| compound | space group | theory | result |
|---|---|---|---|
| NbNi6Ga | Pm-3m | r2SCAN meta-GGA | D_calc 9.26 g/cc; cohesive energy E_c 4.94 eV per atom; total DOS at the Fermi energy 0.152 per eV per atom |
| ZnBe2N2 | P-3m1 | r2SCAN meta-GGA | D_calc 4.81 g/cc; E_compound − E_competing phases 90 meV per atom; cohesive energy E_c 4.44 eV per atom |
| PtTi4Te8 | P3m1 | r2SCAN meta-GGA | D_calc 6.65 g/cc; cohesive energy E_c 4.00 eV per atom; total DOS at the Fermi energy 0.219 per eV per atom |
| Ac2O2S | P-3m1 | r2SCAN meta-GGA | D_calc 7.77 g/cc; E_compound − E_competing phases -117 meV per atom; cohesive energy E_c 6.54 eV per atom |
| Sc5Hf3 | Amm2 | r2SCAN meta-GGA | D_calc 6.70 g/cc; cohesive energy E_c 4.87 eV per atom; total DOS at the Fermi energy 1.306 per eV per atom |
| LiThO2 | R-3m | r2SCAN meta-GGA | D_calc 8.17 g/cc; E_compound − E_competing phases 517 meV per atom; cohesive energy E_c 5.93 eV per atom; total DOS at the Fermi energy 0.11 per eV per atom |
| YFe2Si3 | P-3m1 | r2SCAN meta-GGA | D_calc 5.46 g/cc; E_compound − E_competing phases 85 meV per atom; cohesive energy E_c 5.01 eV per atom; total DOS at the Fermi energy 0.34 per eV per atom |
| KB4CN3 | Cmcm | r2SCAN meta-GGA | D_calc 1.86 g/cc; E_compound − E_competing phases 10 meV per atom; cohesive energy E_c 6.28 eV per atom |